| Crystal | Symmetry | System | Method | Remark | Result |
|---|---|---|---|---|---|
| B2 MgAu | Pm-3m | -3% biaxial strain in the (111) plane | WC | - | density of states N(E) averaged over approximately E_F ± 0.2 eV 0.284 states/eV per atom; average Fermi velocity 13.37 10⁵ m/s |
| PdNiSi2 | Pmn21 | - | DFT-r2SCAN | - | density of states N(E) averaged over approximately E_F ± 0.2 eV 0.277 states/eV per atom |
| hcp titanium | - | +5.4% shear deformation between [0001] and [11̄00] | DFT-PBEsol | - | density of states N(E) averaged over approximately E_F ± 0.2 eV 1.093 states/eV per atom; average Fermi velocity 2.645 10⁵ m/s; strain-induced change in total energy 7.097 meV/atom; shearing stress 2.272 GPa |
| tetragonal TaNbRu₆ | P4/mmm | +0.8% equibiaxial strain in (001) | DFT-PBE | - | density of states N(E) averaged over approximately E_F ± 0.2 eV 1.114 states/eV per atom |
| TaNbN2 | Pmm2 | - | DFT-PBE | - | density of states N(E) averaged over approximately E_F ± 0.2 eV 0.058 states/eV per atom; Hill-averaged shear modulus G_H 228.4 GPa; E_VRH 555.5 GPa; Poisson's ratio (Voigt–Reuss–Hill average) 0.216; longitudinal wave velocity of the polycrystalline aggregate 7.420 km/s; transverse sound velocity v_t of the polycrystalline aggregate 4.465 km/s |
| orthorhombic NbW | Cmmm | - | DFT-PBEsol | - | density of states N(E) averaged over approximately E_F ± 0.2 eV 0.610 states/eV per atom; average Fermi velocity 7.648 10⁵ m/s |
| trigonal HfZrBr₃Cl₃ | P31m | at 2 gigapascals | DFT (LDA) | doubtful: the average over energy may be far from the value at the Fermi level itself, and can even change the other way | density of states N(E) averaged over approximately E_F ± 0.2 eV 0.365 states/eV per atom |
| rhombohedral PtNiCu₂ | R3m | - | optB88-vdW | - | density of states N(E) averaged over approximately E_F ± 0.2 eV 0.896 states/eV per atom; average Fermi velocity 3.513 10⁵ m/s; spin polarisation near the Fermi level -44.29 %; maximum local spin moment 0.360 μB |
| ZrSnSe₄ | - | sheet | DFT-PBEsol | - | density of states N(E) averaged over approximately E_F ± 0.2 eV 0.202 states/eV per atom |
| Sn3Ge5 | Cm | +6.75% shear strain between [010] and [100] | LAK | - | density of states N(E) averaged over approximately E_F ± 0.2 eV 0.093 states/eV per atom |
| cubic LaTiO3 | Pm-3m | - | DFT-PBEsol | - | density of states N(E) averaged over approximately E_F ± 0.2 eV 0.416 states/eV per atom |
| β′-NbRu | - | - | PW91 | - | density of states N(E) averaged over approximately E_F ± 0.2 eV 1.175 states/eV per atom; average Fermi velocity 4.641 10⁵ m/s |